Calculated properties

With DFT-r2SCAN, we obtain for interstitial F in amorphous InGaZnO4 (at a site where it rests at charge -1 as a fluoride ion, with F bonded to Ga at 2.06 Å, Ga at 2.23 Å, In at 2.24 Å, In at 2.61 Å, Fermi level at the conduction band minimum, against ½F2) (remark: a learned potential made the glass; not checked against measurements; one site in one model) a formation energy (charge -1) of -2.86 eV.
With transition-state theory on optB88-vdW//r2SCAN+rVV10, we obtain for the reaction [C2H2O2]H* + RuO4 → [C2H2O2]ORuO2(OH)* at a full inhibitor layer of acetic acid (bound by AcOH + OH* → C2H3O2* + H2O; 3.4 per nm²) on amorphous SiO₂ with 4.1 OH per 100 Å² of surface (1.45 nm² cell, gas at 10 Pa) (remark: not checked against measurements; one patch of a glass that a learned potential made; the slab has a lower form; with estimated vibrations) a log10 of the net rate per site in s⁻¹, ignoring competing reactions (150 °C) of -9.4, a log10 of the net rate per site in s⁻¹, ignoring competing reactions (250 °C) of -7.6 and a log10 of the net rate per site in s⁻¹, ignoring competing reactions (350 °C) of -6.5.